First-principles data

- amorphous Si56Zr24Al20 oxynitride with 50% N: r2SCAN with HSE06's shift (remark: a learned potential made the glass) calculated Tauc gap 3.72 eV, refractive index at 633 nm 2.027
- melt-quenched amorphous Ga0.23Ge0.28Te0.14Se0.35: r2SCAN with HSE06's shift (remark: a learned potential made the glass; this method failed a lab check: Tauc gap, between like materials) calculated Tauc gap 0.949 eV
- melt-quenched amorphous In0.12As0.38Te0.5: r2SCAN with HSE06's shift (remark: a learned potential made the glass; this method failed a lab check: Tauc gap, between like materials) calculated Tauc gap 0.745 eV
- amorphous Ge47Ga19Se34: r2SCAN with HSE06's shift (remark: a learned potential made the glass; this method failed a lab check: Tauc gap, between like materials) calculated Tauc gap 0.820 eV